PET-OMat-S (machine-learned potential) run on LaN (lanthanum nitride) (space group Fm3̄m, cubic), lattice parameters set to TmN values finished: polycrystalline P-wave velocity = 6.383 km/s, polycrystalline transverse sound velocity = 2.311 km/s, elastic-constant Debye temperature TD = 324.8 K; vs expt.: unstrained LaN (B1, Fm-3m): Debye temperature 300 K (calorimetric, computed per mole of metal atoms, not per mole of all atoms, low-temperature specific heat)
Stillinger-Weber (force field) run on ordered Cd₀.₈₇₅Zn₀.₁₂₅Se (space group P3m1, trigonal), +2.4% shear, axes [112̄0] and [0001] finished: E_strain = 1.319 meV/atom, shear stress τ = 0.650 GPa
HSE06@PBE run on ordered Hf₀.₂₅Zr₀.₇₅O₂ (space group Pm, monoclinic) finished: theoretical min. direct gap = 6.281 eV
DFT (PBEsol) run on paraelectric LiNbO₃, +2% strain applied along the [11̄00] axis finished: mean strain normal to the load axis = -0.484 %
DFT (PBEsol) run on intermetallic AuCuSn₂ (space group Imm2, orthorhombic), ε_biax = +2% in the (010) plane finished: volume per atom = 21.0 A^3/atom
RPBE run on SrNbAsS₆ (space group P312, trigonal) (remark: doubtful) finished: D(E) averaged from about 0.2 eV below to about 0.2 eV above EF = 0.224 states/eV per atom
DFT (r2SCAN) run on cubic perovskite YAlO3 (space group Pm-3m) finished: softest optical mode frequency at q = 0 (negative if unstable) = -64.78 1/cm
rev-vdW-DF2 run on Ca2OS (space group P-4m2) finished: volume per atom = 17.4 A^3/atom
SCAN run on TiTaSi (titanium tantalum silicide) (space group Pnma, orthorhombic) (remark: doubtful: it includes the strain energy of another functional's geometry) finished: formation energy = -0.60 eV/atom
DFT (PBEsol) run on MgGaScO4 (space group Imma) finished: volume per atom = 11.2 A^3/atom
DFT (LDA) run on MgCd₂S₂Se (space group P3m1, trigonal) finished: volume per atom = 24.6 A^3/atom
DFT (PBE) run on Mn₂OS (space group P2₁/m, monoclinic) finished: magnetization M = 0.00 μ_B/atom
rigid-ion Morse (force field) run on BaAl₂SnO₆ (barium aluminum tin oxide) (space group I4̄2m, tetragonal) finished: volume per atom = 10.9 A^3/atom
Stillinger-Weber (force field) run on ordered Hg₀.₅Zn₀.₅Se (space group R3m, rhombohedral), biaxially strained by +2.4% in the (112̄0) plane, cell otherwise fixed finished: E_strain = 11.69 meV/atom, average in-plane normal stress (+ tensile, − compressive) = 3.001 GPa
DFT (PBE) run on Ti3NbO8 (space group P-4m2) finished: D(E) averaged from about 0.4 eV below to about 0.4 eV above EF = 0.384 states/eV per atom, spin polarization around the Fermi energy = 53.72 %, max. atomic spin moment ms = 0.268 μB
DFT (PBE) run on SnGeS2 (space group R3m) finished: bulk elastic modulus = 36 GPa